With PBEsol ΔSCF on r²SCAN+rVV10 geometries, we obtain for a surface O atom (bonded to H and 2 Hf; 1.3 Å below the surface's top heavy atom; one of 5 alike) of amorphous HfO$_2$ bearing 6.7 OH groups per square nanometer (remark: its lab check passed, but had no case like this; one small patch, and a learned potential made the glass) an E$_B$(O 1s) (E$_{vac}$ = 0, calibrated to one experimental line) of 536.52 eV and an O 1s core-level shift with respect to the substrate line of 2.01 eV.